r2SCAN+SOC gives BaCa3Zn4Ge4 (C2/m) a density of states N(E) averaged over approximately E_F ± 0.4 eV of 0.195 states/eV per atom.
r²SCAN gives Ti4CN3 (I4/mmm) (on the lattice of Zr4CN3) a calculated E_g of 0.00 eV.
LDA+U predicts that rhombohedral F6FeSc (R-3) (on the lattice of FeAuF6) has a magnetization M of 0.62 μB/atom.
PET-OMat-S (machine-learned potential) gives hexagonal CuS (P63mc) (+2.4% biaxial strain in the (0001) plane) an E_strain of 6.975 meV/atom and a half-trace of the in-plane stress tensor (compression negative) of 2.675 GPa.
GW (G0W0@r2SCAN) gives triclinic FS3SbSe2 (P1) (on the lattice of AsSe2S3F) a calculated minimum direct energy gap of 1.826 eV.
HSE predicts that tetragonal CoFe4Ga (P4/mmm) has a cell volume per atom of 12.7 Å³ per atom.
optB86b-vdW gives monoclinic NW (Cm) a density of states N(E) averaged over approximately E_F ± 0.2 eV of 0.132 states/eV per atom.
HSE06+D3(BJ) gives trigonal Ga3In3S3SeTe2 (P31m) a cell volume per atom of 26.1 Å³ per atom.